Calculated properties

Task: estimate the RPBE//r2SCAN+rVV10 result for the etch step (*O)3Si(NH2) + HF(g) + HF(g) → (*O)2SiF(NH2) + *OH + HF(g) (HF breaking the Si-O back bond, with a second HF as the proton's relay) on NH$_{2}$-terminated α-cristobalite SiO$_{2}$(101) at 4.9 NH$_{2}$ nm⁻² (1.63 nm² slab model) (remark: not checked against measurements; the surface is metastable, as it has a lower form).
Answer: coadsorption energy E$_{coads}$ of both reactant molecules (negative = bound) -0.87 eV, energy of reaction for infinitely separated reactants and products 1.04 eV, reaction energy from separated reactants to separated products at the most favorable site found -0.14 eV and final-state energy relative to the separated reactants (products still adsorbed) 0.72 eV

Q: What does rev-vdW-DF2//r2SCAN+rVV10 give for the etch step (*Ge)2(*GeH)GeH + H2O(g) + H2O(g) → (*Ge)2GeH(OH) + *GeH2 + H2O(g) (H2O breaking the Ge-Ge dimer bond, with a second H2O as the proton's relay) on germanium (100) surface in the 2×1 reconstruction with one hydrogen atom at each end of every dimer (1.28 nm² slab model) (remark: not checked against measurements)?
A: The coadsorption energy E$_{coads}$ of both reactant molecules (negative = bound) is -0.60 eV.

Q: What does HSE06-D3(BJ)//r2SCAN+rVV10 give for the etch step (*N)SiF3 + HF(g) + HF(g) → *NH + HF(g) + SiF4(g) (HF breaking the last Si-N back bond, with a second HF as the proton's relay; once the site has reacted with 2 HF) on Si$_{3}$N$_{4}$ (amorphous, surface NH$_{2}$: 4.3 nm⁻², surface NH: 4.3 nm⁻²) (surface Si with pre-reaction bonds to F of 1.57, 1.58 and 1.59 Å and to N of 1.68 Å, of which the 1.68 Å one breaks, lateral cell area 1.16 nm²) (remark: not checked against measurements; a proton is already shared or passed in the adsorbed state; one patch of a glass that a learned potential made; one site of one small amorphous model; the reference surface relaxed to a lower form; the surface is metastable, as it has a lower form)?
A: The coadsorption energy E$_{coads}$ of both reactant molecules (negative = bound) is -1.65 eV.